We ran r2SCAN+U on NiTl$_2$Li$_3$O$_6$ (C2/m) and found that its electron density of states mass is 3.9 m_e, its effective density of conduction states at 300 K is 1.9e+20 per cm³, its distance to the next conduction band of its spin is 1.12 eV, its hole mass is 2.4 m_e, its hole density of states mass is 3.9 m_e and its effective density of valence states at 300 K is 1.9e+20 per cm³.